formula & symmetry & system & theory & remark & result & experiment \\
\hline
Mg$_3$Ru$_2$Ga$_3$ & P$\bar{6}$2m, hexagonal & neutral ruthenium-site vacancy, 24-atom cell & DFT-r2SCAN & - & electronic density of states near the Fermi level (within about 0.4 eV) 0.421 states/eV per atom & - \\
CaSc$_2$MoO$_6$ & R3, rhombohedral & hydrogen on the oxygen site (4-fold site), 1 in 24 & HISS & doubtful & calculated largest E$_g$ near the Fermi energy 2.594 eV & - \\
Mn$_2$SnS$_6$ & C2/m, monoclinic & free-standing 2D crystal, 2 layers & DFT (LDA) & - & electron affinity (EA) 6.20 eV & - \\
KBiO2 & C2/c & (100) surface, 15.9 Å film & MACE-MPA-0 (machine-learned potential) & - & surface energy per unit area 0.46 J m⁻² & - \\
In$_2$BSb$_3$(100) surface & I$\bar{4}$m2, tetragonal & 8.5 Å film & DFT-r2SCAN & - & work function Φ 4.28 eV & - \\
SrSnO$_3$ (strontium tin oxide) & P2$_1$/m, monoclinic & - & DFT-HSE06 & - & calculated largest E$_g$ near the Fermi energy 4.018 eV; calculated occupied-unoccupied gap 4.018 eV & SrSnO3 (perovskite, Pnma): optical gap = 4.06 eV \\
Pt$_9$Cu$_2$In & P4/mmm, tetragonal & - & DFT-r2SCAN & - & electronic density of states near the Fermi level (within about 0.4 eV) 0.786 states/eV per atom & - \\
BaVAsO$_6$(11$\bar{2}$0) surface & P312, trigonal & 5.0 Å film & SCAN & - & electron affinity (EA) 4.67 eV & - \\
SrPt2CuSi2 & P-3m1 & Pb substituting for Si, 1 in 8 & DFT-PBEsol & doubtful: it relaxed to a cell whose proportions differ from the given one's by over 8% & energy of substitution 1.51 eV & - \\
Cu8In3Sn & P3m1 & neutral Cu vacancy (site 3 of 4), 36-atom cell, from the pure elements & DFT-PBEsol & - & defect formation energy 0.77 eV & - \\
RbFeO$_6$I(11$\bar{2}$0) surface & P312, trigonal & 10.1 Å film & DFT-HSE06 & - & magnetization M 0.33 Bohr magnetons per atom & - \\
RbGeSbBr$_6$(11$\bar{2}$0) surface & P312, trigonal & 3.6 Å film & HLE16 & - & calculated band-gap energy 2.86 eV & - \\
alpha-strontium metatantalate & - & hafnium on the strontium site, 1 in 4 & N12 & - & M$_{tot}$ per cell 0.003 μB; largest local magnetic moment (spin contribution) 0.000 μB & - \\
Pd$_9$Au$_2$Ag & P4/mmm, tetragonal & neutral nitrogen interstitial defect, 24-atom cell, from the pure elements & DFT-HSE06 & doubtful: it includes the strain energy of another functional's geometry & defect formation energy 2.61 eV & - \\
TaW$_5$(100) surface & C2/m, monoclinic & 4.8 Å film & HSE12s & doubtful: it includes the strain energy of another functional's geometry & surface energy per unit area 4.89 J m⁻² & - \\
GeSeTe & C2/m, monoclinic & - & r2SCAN+D3(BJ) & - & enthalpy of formation -0.11 eV per atom & - \\